Calculated properties

According to modified Tersoff (force field), hexagonal diamond silicon (+1% [1-100] uniaxial strain, lateral dimensions fixed) has an energy relative to the unstrained cell of 1.231 meV/atom and a uniaxial stress, positive in tension of 1.949 GPa.

According to DFT-PBE, thortveitite-type magnesium pyroarsenate [#12] (+1% [100] uniaxial strain) has an energy relative to the unstrained cell of 0.277 meV/atom and a uniaxial stress, positive in tension of 0.928 GPa.

According to SevenNet-0 (machine-learned potential), Sn3SiO8 [Cmmm] (+3% uniaxial strain along [001], other dimensions held) has an energy relative to the unstrained cell of 12.15 meV/atom and a uniaxial stress, positive in tension of 11.03 GPa.

At the DFT-PBEsol level, orthorhombic InGaNAs [#25] ((100)-plane biaxial strain: -1%) (remark: doubtful) shows an energy relative to the unstrained cell of 1.343 meV/atom.

According to PET-MAD-S 1.6 (machine-learned potential), rhombohedral RuPt [#166] ((0001)-plane biaxial strain: +0.5%) has an energy relative to the unstrained cell of 1.246 meV/atom and a mean in-plane stress, positive in tension of 2.765 GPa.

According to GFN1-xTB (tight binding), 2H-SiGe (-1.2% [0001] uniaxial strain) has an energy relative to the unstrained cell of 1.426 meV/atom and a uniaxial stress, positive in tension of -1.645 GPa.

At the PET-OMAD-S (machine-learned potential) level, orthorhombic MoCrO6 [#38] ((001)-plane biaxial strain: +1.2%) shows an energy relative to the unstrained cell of 2.166 meV/atom and a mean in-plane stress, positive in tension of 2.150 GPa.

According to Stillinger-Weber (force field), orthorhombic Hg2ZnTe3 [#44] ((010)-plane biaxial strain: +1.5%) has an energy relative to the unstrained cell of 3.094 meV/atom and a mean in-plane stress, positive in tension of 1.031 GPa.

At the SevenNet-0 (machine-learned potential) level, monoclinic W3Mo2C5 [#8] ((100)-plane biaxial strain: -0.75%) shows an energy relative to the unstrained cell of 2.087 meV/atom and a mean in-plane stress, positive in tension of -4.254 GPa.

At the DFT (LDA) level, B3 zinc oxide ((110)-plane biaxial strain: -4.5%) shows an energy relative to the unstrained cell of 26.79 meV/atom and a mean in-plane stress, positive in tension of -7.955 GPa.

At the PET-OMAD-S (machine-learned potential) level, NiAs-type PtSb [P63/mmc] (+2% biaxial strain in the (0001) plane) shows an energy relative to the unstrained cell of 9.581 meV/atom and a mean in-plane stress, positive in tension of 3.708 GPa.

At the PBE+D3 level, trigonal Al3As2Sb [#156] ((11-20) biaxial strain, ε∥ = -4.5%, ε⊥ = 0) shows an energy relative to the unstrained cell of 53.33 meV/atom and a mean in-plane stress, positive in tension of -8.173 GPa.

At the DFT-r2SCAN level, monoclinic Sc2In3AlN6 [#6] (+2% [100] uniaxial strain) shows an energy relative to the unstrained cell of 3.951 meV/atom and a uniaxial stress, positive in tension of 5.513 GPa.

At the DFT-r2SCAN level, rhombohedral CuAlC2O6 [#148] ((0001) biaxial strain, ε∥ = +1.5%, ε⊥ = 0) shows an energy relative to the unstrained cell of 4.416 meV/atom and a mean in-plane stress, positive in tension of 5.009 GPa.

At the PET-MAD-S 1.6+D3(BJ) (machine-learned potential) level, rhombohedral Sb2SSeTe [#160] ((0001) biaxial strain, ε∥ = +1.5%, ε⊥ = 0) shows an energy relative to the unstrained cell of 3.824 meV/atom and a mean in-plane stress, positive in tension of 1.429 GPa.

At the DFT-PBEsol level, tetragonal Mg2CdZnO4 [#123] ((110)-plane biaxial strain: -1%) shows an energy relative to the unstrained cell of 2.187 meV/atom and a mean in-plane stress, positive in tension of -3.060 GPa.